Calculated properties

| Crystal | System | Functional | Remark | ²⁹Si HFC Axx (principal value of smallest magnitude) [MHz] | Intermediate-magnitude principal value of the ²⁹Si hyperfine tensor [MHz] | Largest-magnitude principal value of the ²⁹Si hyperfine tensor [MHz] |
|---|---|---|---|---|---|---|
| diamond cubic Si | substitutional Au paired with substitutional Sb (Au_Si–Sb_Si), charge -1, spin 1/2, about Cs symmetry, nucleus: Si with 4 Si at 2.32 to 2.36 Å, 3.84 Å from the atom with the most spin, mean of 2 alike | hybrid DFT (HSE06) | the isotropic part lacks core polarization | -15.7 | -15.9 | -23.2 |